Calculated properties

crystal; space group; experiment; functional; result
Mg6Ag5Tl; Cmmm; -; r2SCAN meta-GGA; "theoretical density 6.54 g/cm3; E_compound − E_competing phases 14 meV per atom; cohesive energy Ec 2.40 eV per atom; Fermi-level density of states 0.26 per eV per atom"
Ga7BN8; Cm; -; r2SCAN meta-GGA; "theoretical density 5.98 g/cm3; E_compound − E_competing phases 136 meV per atom; cohesive energy Ec 4.63 eV per atom"
Cu2MoO4; Fddd; -; r2SCAN+U; theoretical density 4.75 g/cm3
La3ZnGe3; Imm2; -; r2SCAN meta-GGA; "theoretical density 6.50 g/cm3; E_compound − E_competing phases 36 meV per atom; cohesive energy Ec 4.40 eV per atom; Fermi-level density of states 0.44 per eV per atom"
AgIn5Se4S4; P-42m; -; r2SCAN+rVV10; "theoretical density 4.98 g/cm3; E_compound − E_competing phases 36 meV per atom; cohesive energy Ec 3.45 eV per atom"
CsIn5S8; C2/m; -; r2SCAN+rVV10; "theoretical density 4.78 g/cm3; E_compound − E_competing phases -5 meV per atom; cohesive energy Ec 3.68 eV per atom"
TiNi6Si; P4/mmm; -; r2SCAN meta-GGA; "theoretical density 8.16 g/cm3; E_compound − E_competing phases 25 meV per atom; cohesive energy Ec 5.08 eV per atom; Fermi-level density of states 0.33 per eV per atom"
W3B2; I41/amd; -; r2SCAN meta-GGA; "theoretical density 16.59 g/cm3; E_compound − E_competing phases 28 meV per atom; cohesive energy Ec 7.54 eV per atom; Fermi-level density of states 0.46 per eV per atom"
Ca2Cu2Sn3; Cmcm; -; r2SCAN meta-GGA; "theoretical density 5.79 g/cm3; E_compound − E_competing phases 42 meV per atom; cohesive energy Ec 3.52 eV per atom; Fermi-level density of states 0.35 per eV per atom"
CuFeO3; R-3; -; r2SCAN+U; "theoretical density 5.69 g/cm3; E_compound − E_competing phases 79 meV per atom"
Sc3Ni2Zn9; Immm; -; r2SCAN meta-GGA; "theoretical density 6.52 g/cm3; E_compound − E_competing phases 34 meV per atom; cohesive energy Ec 2.80 eV per atom; Fermi-level density of states 0.65 per eV per atom"
Li2ZnGeSe4; I-4; Li2ZnGeSe4 (monoclinic, Pc): density 4.193 g/cm³ (calculated from X-ray cell); r2SCAN meta-GGA; "theoretical density 4.16 g/cm3; cohesive energy Ec 3.24 eV per atom"